First-principles data

O₅SrV₂ (Pmmn, #59), temperature: 600 by r2SCAN+U → share of the heat-carrying phonons' scattering that is by four-phonon collisions at 600 K by the Boltzmann equation in r2SCAN+U 11.7 %, free path beyond which half of the heat is carried at 600 K by the Boltzmann equation in r2SCAN+U 10.2 nm